Computed values

We ran HSE on a carbon-on-silicon substitution (CSi) in alpha-quartz SiO₂ (P3₂21, trigonal) (charge -1, spin 1/2, about C1 symmetry, nucleus: O with 1 C at 1.36 Å and 1 Si at 1.63 Å, 1.36 Å from the atom with the most spin, the higher in isotropic coupling's size of 2 such) (remark: this charge is never the stable one) and found that its ¹⁷O isotropic hyperfine coupling constant is -6.27 MHz, its ¹⁷O dipolar hyperfine coupling T (A∥ = a_iso + 2T) is -16.8 MHz, its eQV_zz/h at the ¹⁷O nucleus is -9.13 MHz, its EFG asymmetry parameter η is 0.46, its spin-up minus spin-down electron count in the atom's Voronoi cell is 0.087 electrons and its local s-channel spin population (PAW-sphere projection) is 0.001 electrons.

We ran GGA-PBEsol on intergranular diffusion of Ga in fcc Al along the (321)[1̄11] symmetric tilt CSL boundary (Σ7) (remark: the same calculation in r2SCAN missed its lab check; may depend on the cell's width) and found that its energy barrier for Ga interstitial or interstitialcy migration along [1̄11] is 0.78 eV and its energy barrier for Ga interstitial or interstitialcy migration along [14̄5] is 0.78 eV.

When the gas-phase reaction ZrCl4(thf) → ZrCl4 + THF (thf: tetrahydrofuran) is calculated with CCSD(T)//PBE0-D3(BJ) (remark: not checked against measurements), the enthalpy of bond dissociation at 298 K is 93.3 kJ/mol.

We ran r²SCAN on a sodium-on-zinc substitution (NaZn) in zinc oxide (ZnO) (q = -1) and found that its Na self-force constant along the softest principal axis is 6.1 eV/Å², its Na self-force constant in the principal direction of intermediate stiffness is 7.1 eV/Å² and its on-site force constant of Na along the stiffest direction is 7.1 eV/Å².

We ran HSE on a nickel-on-carbon substitution (NiC) in zincblende SiC (chemical potentials referenced to the elemental phases) (remark: a hybrid suits this metal reservoir poorly; not checked against measurements) and found that its formation energy with the Fermi level at midgap is 3.60 eV, its stable charge state q at midgap EF is 2 e, its formation energy at the VBM for charge state +2 is 1.38 eV, its formation energy at the VBM for charge state +1 is 3.10 eV and its formation energy at the VBM for charge state 0 is 5.10 eV.

We ran transition-state theory on rev-vdW-DF2//r2SCAN+rVV10 on the reaction MoF6 → MoF5* + F* (with one of the surface's OH pulled off it and onto the Mo, so that the unit has no bond to the surface) on Mo native oxide, modeled as a-MoO₃ with 4.1 OH/nm² (1.46 nm² supercell, gas pressure 10 Pa) (remark: this method missed its lab check on sticking probabilities; from a constrained structure, not a true saddle; one patch of a glass that a learned potential made; with estimated vibrations) and found that its Arrhenius activation energy of the reaction from the adsorbed state at 250 °C is 0.28 eV, its log10 of the rate constant from the adsorbed state in s⁻¹ at 250 °C is 11.3 and its log10 of the one-way (forward) rate per site in s⁻¹ at 250 °C, with no reverse reaction is -1.3.

We ran ωB97M-V/C-PCM//B3LYP-D4 on the aqueous cleavage of the Si-O bond of SiH2(OH)-OSiH3 (a cluster model of hydrogen silsesquioxane) by H3PO4 (3 further explicit waters, etchant at 1 mol/L, associative path) (remark: this method missed its lab check) and found that its overall free-energy barrier ΔG‡ (25 °C, largest climb from the reactants or any earlier minimum) is 61.6 kJ/mol and its per-bond log10 TST rate (rate in s⁻¹) for 1 M etchant at T = 25 °C is 2.0.

We ran rev-vdW-DF2 + harmonic transition-state theory on diffusion of subsurface C toward the stepped Mo(321) surface (1.8 C/nm², most stable site at 2.15–4.3 Å depth → most stable site at depth ≤ 2.15 Å) and found that its decimal logarithm of the rate constant k in reciprocal seconds at 200 °C is -2.4, its decimal logarithm of the rate constant k in reciprocal seconds at 300 °C is 0.3 and its decimal logarithm of the rate constant k in reciprocal seconds at 400 °C is 2.2.

We ran HSE06-D3(BJ)//r2SCAN+rVV10 on H2O adsorbed on a full inhibitor layer of CF3COOH (bound by CF3COOH + NH2* → C2O2F3* + NH3; 3.4 per nm²) on amorphous Si₃N₄ film surface with NH₂ and NH site densities of 4.3 and 4.3 nm⁻², respectively (cell footprint 1.16 nm²) (remark: r2SCAN+rVV10 missed its lab check on layers' densities and losses; one patch of a glass that a learned potential made; the slab has a lower form) and found that its molecular E_ads, negative for exothermic adsorption is -0.57 eV.

We ran HSE06 on r2SCAN geometries on an In atom (bonded to 6 O at 2.05 to 2.49 Å) in amorphous oxide with a metal composition of In:Ga:Zn = 10:1:1 (defect-free quenched configuration #4) (remark: such values missed their lab check, which had only other elements; a learned potential made the glass) and found that its ¹¹⁵In NQCC (C_Q) is -215 MHz.

We ran r²SCAN on a freestanding 1.81 nm thick membrane with (110) surface orientation, made of molybdenum silicide (MoSi₂) (I4/mmm, tetragonal) (8 atomic layers thick, top surface covered by an ordered fluorine overlayer at 5.6 atoms nm⁻², T = 300 K, current ∥ [11̄1̄]) (remark: not checked against measurements) and found that its ballistic-limit G/W is 5.49 G₀/nm, its ballistic conductance per unit area is 0.235 ×10¹⁵ S/m², its (G_bal/A)/(G_bal/A)_bulk is 1.74, its fraction of bulk conductivity at the same constant scattering time is 0.973 and its ballistic conductance normalized to the clean-film value in the same crystallographic direction is 0.858.

We ran ωB97M-V//ωB97X-D3(BJ) on gaseous SnF4(OH2) (name: aquatetrafluorotin) and found that its Sn(5s) character of the attached electron's orbital after anion fragmentation is 44 %, its F(2p) character of the attached electron's orbital after anion fragmentation is 33 %, its Sn(5p) character of the attached electron's orbital after anion fragmentation is 18 %, its fraction of the fragmented anion's excess-electron orbital lying outside the occupied free-atom shells is 5 % and its RMS radius of the excess-electron orbital in the fragmented anion is 1.8 angstrom.

When the ZnBr + H⁻ channel of DEA to gaseous ZnHBr is calculated with CCSD(T)//ωB97X-D3(BJ) (remark: not checked against measurements), the thermodynamic energy threshold E_thr at 0 K is 2.65 eV.

When a germanium-on-gallium substitution (GeGa) in gallium arsenide (GaAs) (N_defect = 1e20 cm^-3, charge state +1, free-carrier scattering omitted) is calculated with r2SCAN + T-matrix and Boltzmann transport (remark: this method missed its lab check on dopants that give free carriers; the defect's scattering is probably a little low), the reduction in lattice thermal conductivity at room temperature is 5.7 % and the 1/κ_defective − 1/κ_pristine at room temperature is 1.4 m K/kW.

When In–As bond scission in InCl₂(H₂O)-AsH₂, a molecular model of InAs, via acidic hydrolysis with H₃O⁺ in water (reactants plus 3 explicit H2O, etchant conc. 1 M, hydrolysis route) is calculated with ωB97M-V/SMD//B3LYP-D4 (remark: this method missed its lab check; the vibrations don't confirm a saddle; includes the metal's uptake of water; the metal may hold too few waters), the electronic energy of the second transition state (In–As bond breaking) with respect to the isolated reactants is -30.8 kJ/mol.

We ran harmonic transition-state theory on rev-vdW-DF2 on the reaction C2H5* + O* → CH3CH* + OH* on Cu(111) (remark: this method missed its lab check on barriers) and found that its log10 of the forward rate constant in site⁻¹ s⁻¹ at 200 °C and unit coverages is 2.8, its log10 of the forward rate constant in site⁻¹ s⁻¹ at 300 °C and unit coverages is 4.6, its log10 of the forward rate constant in site⁻¹ s⁻¹ at 400 °C and unit coverages is 5.8 and its base-10 logarithm of the per-site reverse rate constant in s⁻¹ at 300 °C and unit coverages is 4.9.

When gaseous CH3CN (10 Pa in 100 Pa of N2) is calculated with unimolecular rate theory on r2SCAN-D4//PBE0-D3(BJ) (remark: the same calculation in ωB97M-V missed its lab check on main-group rates; faster routes may be missing), the common logarithm of the upper bound to the total one-step unimolecular thermal decomposition rate in s⁻¹ at 100 °C is -36.8, the common logarithm of the upper bound to the total one-step unimolecular thermal decomposition rate in s⁻¹ at 200 °C is -26.0, the common logarithm of the upper bound to the total one-step unimolecular thermal decomposition rate in s⁻¹ at 300 °C is -19.0 and the common logarithm of the upper bound to the total one-step unimolecular thermal decomposition rate in s⁻¹ at 400 °C is -14.2.

When the gas-phase reaction Si(nPr)4 → SiH(nPr)3 + propene is calculated with transition-state theory on r2SCAN-D4//PBE0-D3(BJ) (remark: not checked against measurements), the log10 k_uni (s⁻¹) in the high-pressure limit at 200 °C is -23.1, the log10 k_uni (s⁻¹) in the high-pressure limit at 300 °C is -16.7 and the log10 k_uni (s⁻¹) in the high-pressure limit at 400 °C is -12.1.

When V_Al on the Al-terminated (001) surface of Os₂Al₃-type Ru₂Al₃ (bulk-terminated, minimum-surface-energy termination) is calculated with RPBE (remark: not checked against measurements; uses lower magnetic states in which it wasn't relaxed), the effective formation energy for the stoichiometric composition of the bulk at 300 °C, relative to that bulk is 1.54 eV.

We ran ωB97M-V//ωB97X-D3(BJ) on gaseous ReI2⁺ (cation of: rhenium diiodide) and found that its multiplicity of the most stable spin state is 5.

We ran ωB97M-V//ωB97X-D3(BJ) on anion dissociation (TaCl₂Br⁻ → TaCl₂ + Br⁻, gas phase) (remark: not checked against measurements; a ground state's spin is unsure) and found that its D(0 K) is 2.34 eV.

We ran PBE0-D3(BJ)/SMD//B3LYP-D4 with no outer waters on the aqueous conversion of [Co(C2H7NO)2(H2O)2]²⁺ (octahedral, quartet, ligand bound by 2 alcohol OH and 2 amine N, protonated at coordinated alcohol O ×2) to [Co(C2H7NO)2(H2O)3]²⁺ (octahedral, quartet, ligand bound by 1 alcohol OH and 2 amine N, protonated at alcohol O and coordinated alcohol O) (balanced by liquid water; ligand, in any protonation state: ethanolamine) (remark: not checked against measurements) and found that its ΔG⦵ at 25 °C is 18.8 kJ/mol.

We ran HSE06 on r2SCAN+rVV10 geometries on polar orthorhombic (Pca21) ZrO2 with Si on 6.25% of the cation sites ((001) film at -3% biaxial strain, one quasi-random Zr30Si2O64 cell, uniform polarization reversal through the tetragonal structure) (remark: the tetragonal structure is distorted) and found that its calculated band gap (at the transition state) is 5.3 eV.

We ran GGA-PBEsol on the band of the Hf-O stretch of O bonded to C and Hf (one mode per cell) at the reacting site after the step O-H* + Hf(MeCp)2Me(OMe) → O-Hf(MeCp)2(OMe)* + CH4 on hydroxylated (0001) surface of α-Al₂O₃ at a bridging OH coverage of 15.3 nm⁻² (cell covering 1.4 square nanometres) (remark: not checked against measurements; the product may have lower forms; less sure, as it couples to atoms that were held) and found that its IR intensity per cell with the field normal to the surface is 0.0 km/mol.